PBE+D3 predicts that the CdSb-type zinc monoarsenide (001) surface (3.8 Å film) (remark: doubtful: it includes the strain energy of another functional's geometry) has a surface energy of 0.72 J/m².
PBE gives the (112̄0) face of lithium zinc silicide Li₂ZnSi₃ in P3m1, trigonal (8.1 Å film) a surface energy of 0.76 J/m².
AM05 predicts that the (110) face of Na-Bi compound NaBi in P4/mmm, tetragonal (7.2 Å film) has a surface energy of 0.44 J/m².
PET-MAD-S 1.6 (machine-learned potential) gives the (101̄0) face of Sc-In compound Sc₂In in P6₃/mmc, hexagonal (13.0 Å film) a surface energy of 1.39 J/m².
PBEsol predicts that the ordered Hf₀.₅Ti₀.₅C (110) surface in P4/mmm, tetragonal (6.7 Å film) has a surface energy of 1.87 J/m².
CHGNet 0.3.0 (machine-learned potential) gives the (010) surface of IrPtGeSi in P21/m (5.4 Å film) a surface energy of 0.87 J/m².
PBEsol predicts that the ordered Zr₀.₅Ti₀.₅O₂ (110) surface in C2/m, monoclinic (3.7 Å film) has a surface energy of 0.67 J/m².
PET-MAD-S 1.6 (machine-learned potential) gives the (100) surface of SrPd2P2 in I4/mmm (6.3 Å film) a surface energy of 0.95 J/m².
PBE+D3(BJ) predicts that the Ga₃AsSb₂ (100) surface in I4̄m2, tetragonal (6.3 Å film) (remark: doubtful: it includes the strain energy of another functional's geometry) has a surface energy of 0.70 J/m².
PBE predicts that the (11-20) surface of WSiC2 in P3m1 (9.3 Å film) (remark: doubtful: it includes the strain energy of another functional's geometry) has a surface energy of 2.03 J/m².
RPBE gives the InBP₂ (112̄0) surface in R3m, rhombohedral (7.4 Å film) (remark: doubtful: it includes the strain energy of another functional's geometry) a surface energy of -0.07 J/m².
PBEsol predicts that the β-MgPd₃ (111) surface in Pm3̄m, cubic (9.0 Å film) has a surface energy of 1.45 J/m².
SevenNet-l3i5 (machine-learned potential) gives the CuPt-ordered InP₀.₅As₀.₅ (112̄0) surface (4.2 Å film) a surface energy of 0.42 J/m².
MACE-MPA-0 (machine-learned potential) gives the (001) surface of Cd2As3I in C2/c (15.6 Å film) a surface energy of 0.41 J/m².
PBE+D3(BJ) gives the (100) face of Au-Al compound AuAl in P2₁/m, monoclinic (6.4 Å film) (remark: doubtful: it includes the strain energy of another functional's geometry) a surface energy of 1.60 J/m².
PET-MAD-S 1.6 (machine-learned potential) predicts that the (0001) surface of PtAu2Cu9 in P-3m1 (12.8 Å film) has a surface energy of 1.38 J/m².
PBEsol gives the ordered Si₁.₅Ge₀.₅C (100) surface in I4̄m2, tetragonal (9.8 Å film) a surface energy of 1.14 J/m².
AM05 predicts that the (100) face of Ta-W-Mo compound Ta₂WMo₂ in C2/m, monoclinic (13.0 Å film) (remark: doubtful: it includes the strain energy of another functional's geometry) has a surface energy of 3.41 J/m².
PBE predicts that the (010) face of Ti-Ta-W compound TiTaW₂ in Cmm2, orthorhombic (4.6 Å film) has a surface energy of 2.62 J/m².
PBEsol predicts that the scheelite-type silver(I) perrhenate (001) surface (8.5 Å film) has a surface energy of 0.23 J/m².
PBEsol predicts that the (110) surface of TiPdSi2 in Pmc21 (8.8 Å film) has a surface energy of 1.22 J/m².
Measurements on Zr (α (hcp), P63/mmc) find a mean surface energy of 1.9 J/m². LDA gives the ω-zirconium (0001) surface in P6/mmm, hexagonal (14.7 Å film) (remark: doubtful: it includes the strain energy of another functional's geometry) a surface energy of 2.17 J/m².
PBEsol predicts that the MoGeSi (110) surface in I4mm, tetragonal (4.6 Å film) has a surface energy of 2.10 J/m².
LDA predicts that the (100) surface of K4NaCl5 in C2/m (6.4 Å film) has a surface energy of 0.62 J/m².